{"compound": "the gas-phase silylation Al(CH3)2Cl + SiH2Cl2 → Al(SiHCl2)(CH3)2 + HCl", "method": "ωB97M-V//ωB97X-D3(BJ)", "κ_Eckart (highest TS, 100 °C)": 1, "κ_Eckart (highest TS, 200 °C)": 1, "κ_Eckart (highest TS, 300 °C)": 0.99, "κ_Eckart (highest TS, 400 °C)": 0.99}
{"compound": "oxidative addition IrCl(CO)3(g) + HCl(g) → IrHCl2(CO)3(g)", "method": "ωB97M-V//ωB97X-D3(BJ)", "κ_Eckart (highest TS, 100 °C)": 1.4, "κ_Eckart (highest TS, 200 °C)": 1.2, "κ_Eckart (highest TS, 300 °C)": 1.1, "κ_Eckart (highest TS, 400 °C)": 1.1}
{"compound": "gas-phase ligand exchange between Ni(CH2CHCH2)2 and SiH2Cl2 to form Ni(CH2CHCH2)Cl and SiH2ClCH2CHCH2", "method": "ωB97M-V//ωB97X-D3(BJ)", "κ_Eckart (highest TS, 100 °C)": 1, "κ_Eckart (highest TS, 200 °C)": 1, "κ_Eckart (highest TS, 300 °C)": 1, "κ_Eckart (highest TS, 400 °C)": 1}
{"compound": "protonolysis reaction GaF3(g) + HCl(g) → GaClF2(g) + HF(g)", "method": "ωB97M-V//ωB97X-D3(BJ)", "κ_Eckart (highest TS, 100 °C)": 1, "κ_Eckart (highest TS, 200 °C)": 1, "κ_Eckart (highest TS, 300 °C)": 1, "κ_Eckart (highest TS, 400 °C)": 1}